Ir(111) (clean surface), Si atom (bonded to 4 Br, and to Ir of the surface) of intact adsorbed SiBr4, at a coverage of 0.98/nm² | r2SCAN+rVV10 (remark: at best metastable, as a reacted form is lower) | shortest bond length Si-Br: 2.29 Å | longest bond length Si-Br: 2.53 Å | bond length Si-Ir (to the surface): 2.34 Å | height above the adsorbate-free surface's top heavy atom: 2.4 Å